r2SCAN+rVV10 gives a neutral nickel antisite on the antimony site (Ni$_{Sb}$) in NiSbO$_{2}$ (C222$_{1}$) (calculated in a cell of 32 atoms) an electronic DOS in a window of about ±0.4 eV centered on the Fermi energy of 0.123 states/eV per atom, a spin polarisation near the Fermi level of -87.48 %, a total spin magnetic moment of the cell of 11.02 μ_B and a maximum local spin moment of 1.504 μ_B.
optPBE-vdW predicts that a neutral C interstitial in ZrCr6P4 (P-6m2) (33-atom cell) has an electronic DOS in a window of about ±0.4 eV centered on the Fermi energy of 0.957 states/eV per atom, a spin polarisation near the Fermi level of 22.71 %, a total spin magnetic moment of the cell of 10.73 μ_B and a maximum local spin moment of 1.038 μ_B.
DFT (r2SCAN) predicts that a silver substitutional on gold (Ag$_{Au}$) (4-fold site) in BaAu$_{2}$GaSi (Cmme) (sublattice concentration 1/12) has an electronic DOS in a window of about ±0.4 eV centered on the Fermi energy of 0.467 states/eV per atom.
DFT-PBEsol predicts that Sr3LaIn4 (P4/mmm) has an electronic DOS in a window of about ±0.4 eV centered on the Fermi energy of 0.615 states/eV per atom.
DFT (r2SCAN) predicts that a neutral nickel antisite on the copper site (Ni$_{Cu}$) (next to 8 Al, 5 Cu and 1 Ni) in PtNi$_{2}$Cu$_{3}$Al$_{6}$ (P4mm) (calculated in a cell of 48 atoms) has an electronic DOS in a window of about ±0.4 eV centered on the Fermi energy of 0.249 states/eV per atom.
hybrid DFT (HSE06) gives a neutral P-on-Ru antisite (11-fold site) in YRu6P4 (P-6m2) (33-atom cell) an electronic DOS in a window of about ±0.4 eV centered on the Fermi energy of 0.253 states/eV per atom.
SG4 gives a strontium substitutional on lanthanum (Sr$_{La}$) (site 2 of 2) in La$_{6}$IrCoPt$_{2}$ (R3) (sublattice concentration 1/24) an electronic DOS in a window of about ±0.4 eV centered on the Fermi energy of 0.746 states/eV per atom.
DFT (r2SCAN) gives a neutral gold antisite on the indium site (Au$_{In}$) (next to 1 Ag and 8 Au) in Au$_{6}$AgIn$_{3}$ (P2$_{1}$/m) (calculated in a cell of 40 atoms) an electronic DOS in a window of about ±0.4 eV centered on the Fermi energy of 0.307 states/eV per atom.
MS-PBEl gives a neutral silver antisite on the indium site (Ag$_{In}$) in Au$_{4}$Ag$_{5}$InSn$_{2}$ (P3m1) (calculated in a cell of 48 atoms) an electronic DOS in a window of about ±0.4 eV centered on the Fermi energy of 0.311 states/eV per atom.
DFT-PBEsol predicts that a neutral titanium monovacancy (V$_{Ti}$) (6-fold site) in Ti$_{3}$Si$_{2}$ (P4/mbm) (calculated in a cell of 30 atoms) has an electronic DOS in a window of about ±0.4 eV centered on the Fermi energy of 0.821 states/eV per atom.
rMS-RPBEl gives TiPt3Se8 (P-3m1) (remark: doubtful: the average over energy may be far from the value at the Fermi level itself, and can even change the other way) an electronic DOS in a window of about ±0.4 eV centered on the Fermi energy of 0.227 states/eV per atom.
WC predicts that a 2D sheet of VPtSe₃Te has an electronic DOS in a window of about ±0.4 eV centered on the Fermi energy of 0.396 states/eV per atom, a spin polarisation near the Fermi level of 54.66 % and a maximum local spin moment of 1.065 μ_B.
optB88-vdW gives a zinc substitutional on germanium (Zn$_{Ge}$) (next to 4 Ge, 1 Nb, 5 Si and 4 Ti) in Ti$_{3}$NbGe$_{5}$Si$_{3}$ (P2) (sublattice concentration 1/15) an electronic DOS in a window of about ±0.4 eV centered on the Fermi energy of 0.368 states/eV per atom.
rev-vdW-DF2 gives a neutral palladium antisite on the tin site (Pd$_{Sn}$) in a sheet of Pd$_{5}$SnTe$_{2}$ (calculated in a cell of 32 atoms) an electronic DOS in a window of about ±0.4 eV centered on the Fermi energy of 0.574 states/eV per atom.
DFT (r2SCAN) predicts that a neutral gallium antisite on the palladium site (Ga$_{Pd}$) in HfRuPdGa (I-4m2) (calculated in a cell of 32 atoms) has an electronic DOS in a window of about ±0.4 eV centered on the Fermi energy of 0.386 states/eV per atom.
DFT (r2SCAN) predicts that Ti$_{2}$ZnAl$_{3}$ (P6$_{3}$/mmc) has an electronic DOS in a window of about ±0.4 eV centered on the Fermi energy of 0.618 states/eV per atom.
DFT (r2SCAN) gives a neutral Ba vacancy (12-fold site) in Ba4Nb3O10 (I4/mmm) (34-atom cell) an electronic DOS in a window of about ±0.4 eV centered on the Fermi energy of 0.222 states/eV per atom.
r2SCAN+D3(BJ) gives a neutral Ta-on-Nb antisite in TaNb2WS8 (Imm2) (24-atom cell) (remark: doubtful: the cells may differ in a second way, such as a distortion that only some of them made, so their differences needn't come from the stated change) an electronic DOS in a window of about ±0.4 eV centered on the Fermi energy of 0.495 states/eV per atom.
HSE03 predicts that Cl substituting for O (site 3 of 3) in KBa3Nb4O12 (P4/mmm) (1 in 24) has an electronic DOS in a window of about ±0.4 eV centered on the Fermi energy of 0.222 states/eV per atom.
hybrid DFT (HSE06) predicts that Al substituting for Si (next to 3 Co and 1 Ni) in TaCoNiSi3 (R3m) (1 in 12) has an electronic DOS in a window of about ±0.4 eV centered on the Fermi energy of 0.127 states/eV per atom.
TM gives ScV$_{4}$Al$_{8}$ (I4/mmm) an electronic DOS in a window of about ±0.4 eV centered on the Fermi energy of 0.681 states/eV per atom.
DFT (r2SCAN) predicts that a lithium substitutional on silicon (Li$_{Si}$) in CsCl-type RuSi (sublattice concentration 1/16) has an electronic DOS in a window of about ±0.4 eV centered on the Fermi energy of 0.187 states/eV per atom.
DFT-PBEsol predicts that L12 CrPd3 (Pm-3m) has an electronic DOS in a window of about ±0.4 eV centered on the Fermi energy of 1.144 states/eV per atom and a maximum local spin moment of 3.024 μ_B.
r2SCAN+SOC predicts that ordered MgRh$_{2}$Sn$_{0.5}$Ge$_{0.5}$ (P4/mmm) has an electronic DOS in a window of about ±0.4 eV centered on the Fermi energy of 0.429 states/eV per atom.
DFT-PBEsol predicts that Sc$_{2}$Pt$_{2}$Ga (Immm) has an electronic DOS in a window of about ±0.4 eV centered on the Fermi energy of 0.659 states/eV per atom.
DFT-PBEsol gives a tungsten substitutional on hafnium (W$_{Hf}$) (4-fold site) in Hf$_{3}$NbCN$_{2}$ (I4mm) (sublattice concentration 1/15) an electronic DOS in a window of about ±0.4 eV centered on the Fermi energy of 0.404 states/eV per atom.
r2SCAN+D3(BJ) predicts that a phosphorus substitutional on selenium (P$_{Se}$) (site 1 of 4) in VSnS$_{2}$Se$_{2}$ (Pm) (x_P = 25%) has an electronic DOS in a window of about ±0.4 eV centered on the Fermi energy of 0.373 states/eV per atom, a spin polarisation near the Fermi level of 78.30 %, a total spin magnetic moment of the cell of 3.042 μ_B and a maximum local spin moment of 1.711 μ_B.
vdW-DF2 predicts that a neutral molybdenum antisite on the vanadium site (Mo$_{V}$) in V$_{2}$MoFe (P4/mmm) (calculated in a cell of 32 atoms) has an electronic DOS in a window of about ±0.4 eV centered on the Fermi energy of 0.995 states/eV per atom.
hybrid DFT (HSE06) predicts that a neutral Ga vacancy (13-fold site) in BaIr2PdGa4 (R-3m) (32-atom cell) has an electronic DOS in a window of about ±0.4 eV centered on the Fermi energy of 0.365 states/eV per atom.
DFT (LDA) gives a neutral gallium antisite on the titanium site (Ga$_{Ti}$) (site 2 of 3) in Ti$_{5}$VGa$_{6}$ (Immm) (calculated in a cell of 36 atoms) an electronic DOS in a window of about ±0.4 eV centered on the Fermi energy of 0.670 states/eV per atom.
r2SCAN+D3(BJ) gives TiNb$_{8}$ (I4/mmm) an electronic DOS in a window of about ±0.4 eV centered on the Fermi energy of 1.396 states/eV per atom.
r2SCAN+SOC predicts that MgIrP (P2$_{1}$/c) has an electronic DOS in a window of about ±0.4 eV centered on the Fermi energy of 0.196 states/eV per atom.